DFT results

compound	symmetry	method	result
Zr2Ni2In	P4/mbm	r2SCAN meta-GGA	resistivity times mean free path along worst axis 29.3 ×10⁻¹⁶ Ω m²
Cs2AgHgCl6	I4/mmm	HSE06 hybrid DFT	computed band gap 0.9 eV
Ba2CoNpO6	Fm-3m	r²SCAN+U	electron density of states mass 11 m_e; effective density of conduction states at 300 K 9.1e+20 per cm³; distance to the next conduction band of its spin 0.00 eV; distance to the conduction bottom of the other spin 0.03 eV; hole mass 7.9 m_e; hole density of states mass 11 m_e
KPt4Ge4	I422	r2SCAN meta-GGA	unscreened plasma energy of free electrons 3.23 eV; least unscreened plasma energy over polarisations 3.07 eV; lowest plasmon 11.80 eV; sunlight absorbed by an opaque piece 55 %; daylight through a 10 nm film 19 %; width of hyperbolic range 0.00 eV
CaZrPt	P4/nmm	r2SCAN meta-GGA	absorption of a small sphere in water (400 to 700 nm) 22 μm²/μm³; absorption of a small sphere in water (700 to 1350 nm) 8.5 μm²/μm³
NbCoRh	Ima2	r2SCAN meta-GGA	states at the Fermi level per eV per atom of its element (Nb 4d) 0.48; states at the Fermi level per eV per atom of its element (Co 3d) 0.65; states at the Fermi level per eV per atom of its element (Rh 4d) 0.41
C13H12F3N5	P-1	r²SCAN+rVV10	electron density of states mass 5.1 m_e; effective density of conduction states at 300 K 2.9e+20 per cm³; distance to the next conduction band 0.12 eV; hole mass 2.0 m_e; hole density of states mass 4.9 m_e; effective density of valence states at 300 K 2.8e+20 per cm³
LiHfAl6	P4/mmm	r2SCAN meta-GGA	resistivity times mean free path along worst axis 12.5 ×10⁻¹⁶ Ω m²
Cu5AuZn6	Cmmm	r2SCAN meta-GGA	permittivity at 633 nm (ε1) -10; permittivity at 633 nm (ε2) 5.5
Ca5AgZn2	I4/mcm	r2SCAN meta-GGA	unscreened plasma energy of free electrons 3.12 eV; least unscreened plasma energy over polarisations 2.93 eV; lowest plasmon 10.27 eV; plasmonic quality −ε1/ε2 at 633 nm 1.5; sunlight absorbed by an opaque piece 25 %; daylight through a 10 nm film 49 %
Cs2SrMgSb2	Ibam	r²SCAN+rVV10	mean Bader charge (Cs) 0.69 e; mean Bader charge (Sr) 1.32 e; mean Bader charge (Mg) 1.50 e; mean Bader charge (Sb) -2.10 e
Rb5CuP2	P63/mmc	r²SCAN+rVV10	electron density of states mass 0.30 m_e; effective density of conduction states at 300 K 4.2e+18 per cm³; distance to the next conduction band 0.68 eV; hole mass 2.4 m_e; hole density of states mass 4.4 m_e; effective density of valence states at 300 K 2.3e+20 per cm³
Pt3In2Sn	Cmcm	r2SCAN meta-GGA	mean Bader basin volume (Pt) 22.9 Å³; mean Bader basin volume (In) 17.6 Å³; mean Bader basin volume (Sn) 18.0 Å³
LaCe3Pr2N6	C2/m	r2SCAN meta-GGA	mean Bader basin volume (La) 19.9 Å³; mean Bader basin volume (Ce) 17.8 Å³; mean Bader basin volume (Pr) 18.9 Å³; mean Bader basin volume (N) 15.5 Å³
Cs2PtBr2Cl2	Pmm2	r²SCAN+rVV10	mean electron mass 0.99 m_e
Ba6CeO8	Fm-3m	r2SCAN meta-GGA	mean Bader charge (Ba) 1.51 e; mean Bader charge (Ce) 2.25 e; mean Bader charge (O) -1.42 e
Ca2MgAl2Si3O12	P1	r2SCAN meta-GGA	elastic constant (C44) 73.3 GPa; elastic constant (C55) 83.2 GPa; elastic constant (C66) 76.4 GPa; elastic constant (C14) 5.5 GPa; elastic constant (C15) -19.7 GPa; elastic constant (C16) -24.4 GPa
C8H14N2O2	P-1	r²SCAN+rVV10	mean Bader basin volume (C) 8.3 Å³; mean Bader basin volume (H) 6.1 Å³; mean Bader basin volume (O) 17.1 Å³; mean Bader basin volume (N) 9.4 Å³
RbCdFe2Br8	C2/m	r²SCAN+U+rVV10	electrons per atom (filled shells, Br 4p) 5.6; band centre from the Fermi level (filled shells, Br 4p) -2.39 eV
La6P5S	C2/m	r²SCAN+rVV10	permittivity at 633 nm (ε1) 8.6; permittivity at 633 nm (ε2) 6.7
Y2Mg3Au9	C222	r2SCAN meta-GGA	absorption of a small sphere in water (400 to 700 nm) 20 μm²/μm³; absorption of a small sphere in water (700 to 1350 nm) 4.9 μm²/μm³
K3P (tripotassium phosphide)	P63/mmc	r²SCAN+rVV10	bulk modulus 17 GPa
Sr2La2CuMnO8	C2/m	r²SCAN+U	electrons per atom (filled shells, La 5d) 1.2; band centre from the valence band top (filled shells, La 5d) -2.88 eV; electrons per atom (filled shells, La 4f) 0.2; band centre from the valence band top (filled shells, La 4f) -2.02 eV; electrons per atom (filled shells, Cu 3d) 9.2; band centre from the valence band top (filled shells, Cu 3d) -3.68 eV
NbRh	P2/m	r2SCAN meta-GGA	electrons per atom (filled shells, Nb 4d) 4.1; band centre from the Fermi level (filled shells, Nb 4d) -2.45 eV; electrons per atom (filled shells, Rh 4d) 8.2; band centre from the Fermi level (filled shells, Rh 4d) -3.03 eV
PdPt7Bi2Sb2	I4/mmm	r2SCAN meta-GGA	unscreened plasma energy of free electrons 4.44 eV; least unscreened plasma energy over polarisations 2.56 eV; lowest plasmon 13.61 eV; plasmonic quality −ε1/ε2 at 633 nm 0.64; sunlight absorbed by an opaque piece 32 %; daylight through a 10 nm film 25 %
TiIBr	Pmn21	r²SCAN+U+rVV10	mean Bader charge (Ti) 1.41 e; mean Bader charge (I) -0.67 e; mean Bader charge (Br) -0.74 e
YRh2Ir3	P6/mmm	r2SCAN meta-GGA	states at the Fermi level 1.06 per eV per atom
SrU2S5	P21/c	r²SCAN shifted to the HSE06 gap	refractive index at long wavelengths 2.84; electronic permittivity 8.05; refractive index at 589 nm 2.83; birefringence at long wavelengths 0.225; birefringence at 589 nm 0.713; onset of direct absorption at 1 per μm 1.67 eV
ThPaSbN2	I4mm	r2SCAN meta-GGA	electrons per atom (filled shells, Th 6d) 1.9; band centre from the valence band top (filled shells, Th 6d) -3.75 eV; electrons per atom (filled shells, Th 5f) 0.6; band centre from the valence band top (filled shells, Th 5f) -2.67 eV; electrons per atom (filled shells, Pa 6d) 2.1; band centre from the valence band top (filled shells, Pa 6d) -4.02 eV
ThRhAl	P-62m	r2SCAN meta-GGA	elastic constant (C11) 165 GPa; elastic constant (C12) 82.2 GPa; elastic constant (C13) 110 GPa; elastic constant (C33) 206 GPa; elastic constant (C44) 52.3 GPa
ScTa2C3	Immm	r2SCAN meta-GGA	absorption of a small sphere in water (400 to 700 nm) 12 μm²/μm³; absorption of a small sphere in water (700 to 1350 nm) 12 μm²/μm³
Y3Ga2Al7	Cmmm	r2SCAN meta-GGA	mean Bader charge (Y) 1.46 e; mean Bader charge (Ga) -2.23 e